First-principles data

## SiGe (I2$_{1}$2$_{1}$2$_{1}$, No. 24), $\mathrm{In_{Si}}$ (site 2 of 2), 1/16 substitution
GGA-PBEsol results
substitution energy E$_{sub}$: 0.9 eV

## InAlSb$_{2}$ (P3m1, No. 156), $\mathrm{P_{Sb}}$ (site 3 of 6), 1/18 substitution
r²SCAN results
remark: doubtful: it includes the strain energy of another functional's geometry
substitution energy E$_{sub}$: -0.2 eV

## 3C-GaP, $\mathrm{Te_{P}}$, 1/16 substitution
PET-OMat-S (machine-learned potential) results
substitution energy E$_{sub}$: 0.7 eV

## TiNbRu$_{2}$ (Fm-3m, No. 225), $\mathrm{Ag_{Ru}}$, 1/16 substitution
r²SCAN results
remark: doubtful: it includes the strain energy of another functional's geometry
substitution energy E$_{sub}$: 1.9 eV

## B1 ZrC, $\mathrm{P_{C}}$, 1/16 substitution
DFT-LDA results
remark: doubtful: it includes the strain energy of another functional's geometry
substitution energy E$_{sub}$: -0.1 eV

## InGa$_{2}$PAs$_{2}$ (P3m1, No. 156), $\mathrm{Si_{Ga}}$ (next to 1 As and 3 P), 1/8 substitution
r²SCAN results
remark: doubtful
substitution energy E$_{sub}$: 1.5 eV

## diamond cubic Sn, $\mathrm{As_{Sn}}$, 1/32 substitution
DFT-LDA results
remark: doubtful
substitution energy E$_{sub}$: 0.4 eV

## InGa$_{5}$N$_{6}$ (R3, No. 146), $\mathrm{Ni_{Ga}}$ (site 3 of 3), 1/10 substitution
GGA-PBEsol results
substitution energy E$_{sub}$: 3.4 eV

## TaVC2 (R-3m), Zr substituting for Ta, 1 in 7
SevenNet-l3i5 (machine-learned potential) results
substitution energy E$_{sub}$: -0.3 eV

## HfZr$_{2}$Se$_{6}$ (P-3m1, No. 164), $\mathrm{Bi_{Zr}}$, 1/8 substitution
GGA-PBEsol results
remark: doubtful: it includes the strain energy of another functional's geometry
substitution energy E$_{sub}$: 4.3 eV

## CdInGaSe$_{4}$ (I-4, No. 82), $\mathrm{Sn_{Ga}}$, 1/5 substitution
GGA-PBE results
remark: doubtful
substitution energy E$_{sub}$: 1.2 eV

## WTe$_{2}$ (Pmn2$_{1}$, No. 31), $\mathrm{I_{Te}}$ (site 3 of 4), 1/16 substitution
optB86b-vdW results
remark: doubtful: it includes the strain energy of another functional's geometry
substitution energy E$_{sub}$: 0.2 eV

## Sc$_{3}$NTe$_{3}$ (P-62m, No. 189), $\mathrm{Si_{N}}$, 1/4 substitution
PET-OMat-S (machine-learned potential) results
substitution energy E$_{sub}$: 3.5 eV

## Cu (Fm-3m), Al substituting for Cu, 1 in 27
PET-MAD-S 1.6 (machine-learned potential) results
substitution energy E$_{sub}$: -0.7 eV

## NbSi$_{2}$C$_{3}$ (P3m1, No. 156), $\mathrm{N_{C}}$ (next to 1 Nb and 3 Si), 1/12 substitution
GGA-PBEsol results
substitution energy E$_{sub}$: -1.9 eV

## AlB2-type VB$_{2}$ (P6/mmm, No. 191), $\mathrm{Mn_{V}}$, 1/8 substitution
SevenNet-0 (machine-learned potential) results
substitution energy E$_{sub}$: 1.3 eV

## GeBi$_{2}$Te$_{4}$ (R-3m, No. 166), $\mathrm{Sb_{Te}}$ (3-fold site), 1/16 substitution
DFT-LDA results
remark: doubtful: it includes the strain energy of another functional's geometry
substitution energy E$_{sub}$: 0.6 eV

## Ti$_{2}$CGe MAX phase (P6$_{3}$/mmc, No. 194), vanadium-for-Ti substitution, 1/16 substitution
GGA-PBEsol results
remark: doubtful: it includes the strain energy of another functional's geometry
substitution energy E$_{sub}$: 0.7 eV

## PbSiGe2 (P-4m2), Ga substituting for Si, 1 in 8
GGA-PBE results
remark: doubtful: it includes the strain energy of another functional's geometry
substitution energy E$_{sub}$: -0.4 eV

## perovskite cesium cadmium fluoride, In-on-Cd substitution (InCd), substituted fraction x = 1/8
PET-OMat-S (machine-learned potential) results
substitution energy E$_{sub}$: -0.6 eV

## Hf2ZrSe5Te (P3m1), Sb substituting for Te, 1 in 4
PBE+D3(BJ) results
substitution energy E$_{sub}$: 1.3 eV

## tetragonal CsHF$_{2}$ (I4/mcm, No. 140), $\mathrm{K_{Cs}}$, 1/8 substitution
PET-OMAD-S (machine-learned potential) results
substitution energy E$_{sub}$: 0.1 eV

## Si8C5Ge3 (P-4), As substituting for Ge (site 1 of 2), 1 in 6
PET-MAD-S 1.6 (machine-learned potential) results
substitution energy E$_{sub}$: -0.5 eV

## alpha-SnO (P4/nmm), P substituting for O, 1 in 16
PBE+D3(BJ) results
substitution energy E$_{sub}$: 4.8 eV